Calculated properties

monoclinic HfZrSn4S8Se4 (Cm, monoclinic) | r2SCAN+D3(BJ) (remark: doubtful) | electron band mass 0.54 m₀
trigonal Zn2AsI (P3m1, trigonal) | PBE | electron band mass 0.13 m₀
tetragonal Cs2PbCl6 (cesium hexachloroplumbate(IV)) (I4/mmm, tetragonal) | PBE+D3 | electron band mass 0.48 m₀
monoclinic ordered SnS0.5Se1.5 (Cm, monoclinic), 2D sheet, 2L | TPSS (remark: doubtful) | electron band mass 0.32 m₀
orthorhombic GaAl5As3P3 (Pmm2, orthorhombic) | RPBE | electron band mass 0.31 m₀
ordered Sb2Te2.5S0.5, 2D sheet | PBE+D3 | electron band mass 0.12 m₀
monoclinic In4TeSeS2 (Pm, monoclinic), 2D sheet, 1 layer thick | r2SCAN+D4 | electron band mass 0.23 m₀
orthorhombic Hf5ZrNi3Pt3Ge6 (Pmm2, orthorhombic) | PBEsol | electron band mass 0.58 m₀
orthorhombic BiSbS2I2 (Pmc21, orthorhombic) | PBEsol+D3(BJ) | electron band mass 0.27 m₀
1T-hafnium disulphide, 2D sheet, 2L | r2SCAN | electron band mass 0.45 m₀
TiSiN2O (Cc) | PBEsol (remark: doubtful) | electron band mass 4.54 m₀
rhombohedral SnHfO3 (R-3, rhombohedral), 2D sheet, 1 layer thick | LDA (remark: doubtful) | electron band mass 2.27 m₀